{"formula": "MoMn2Ir", "sg": "Imm2, orthorhombic", "xc": "r2SCAN + spin-orbit coupling", "magnetic anisotropy constant [MJ/m³]": 1.40, "magnetic anisotropy energy [meV per magnetic atom]": 0.25}